- LaY$_2$Ga (P4/mmm): r2SCAN enthalpy of formation -0.24 eV per atom
- MgHg$_2$MnTe$_4$ (I$\bar{4}$2m): r²SCAN+rVV10 V/N 33.4 Å3/atom
- LuPdPtSn (F$\bar{4}$3m): r2SCAN enthalpy of formation -0.95 eV per atom
- LaGa$_2$Al$_2$ (I4/mmm): r2SCAN calculated E$_g$ 0.00 eV
- Tl$_2$La$_2$SnTe$_5$ (Cm): HSE06 calculated E$_g$ 1.52 eV
- Cs$_3$Ge$_2$I$_2$Cl$_5$ (I4/mmm): r²SCAN+rVV10 V/N 33.8 Å3/atom
- CsKAu (Cmcm): r2SCAN lowest principal plasma energy 1.61 eV, flat-surface solar absorptance 68 %, visible light transmission (VLT) at 200 nm film thickness 1 %, ω$_p$,mid/ω$_p$,max (principal values) 0.82
- K2NiF4-type Rb$_2$ZnF$_4$ (I4/mmm): r2SCAN ρ$_{calc}$ 4.44 g/cm³, decomposition energy ΔE$_d$ (compound minus competing phases) -12 meV atom⁻¹, crystal binding energy relative to isolated atoms 3.78 eV per atom
- TlMg2TaO6 (R3): r2SCAN calculated E$_g$ 2.20 eV
- CuAu-type LiBi: r²SCAN+rVV10, for the best-conducting or the mean polarisation lowest plasmon energy (best-conducting or mean polarization) 4.04 eV
- In(H$_2$PO$_2$)$_3$ (R$\bar{3}$): HSE06 calculated E$_g$ 6.44 eV
- AgB$_2$ (P$\bar{6}$m2): PBEsol V/N 11.2 Å3/atom
- CaMgSi$_2$P$_4$ (I$\bar{4}$): r2SCAN ε$_∞$ (r2SCAN) 8.69
- MoPtAl (F$\bar{4}$3m): r2SCAN (remark: the magnetic order is undecided) largest site-resolved magnetic moment 0.80 Bohr magnetons, magnetization 0.21 T, magnitude of the spin polarisation P at the Fermi energy 86 %, magnetic energy difference ΔE = E$_{other}$ − E$_{FM}$ (lowest-energy other order) 3 meV per magnetic atom
- Lu$_2$MgSe$_4$ (R$\bar{3}$m): HSE06+D3 calculated E$_g$ 2.62 eV
- CsZnBi (P2$_1$3): PBE enthalpy of formation -0.23 eV per atom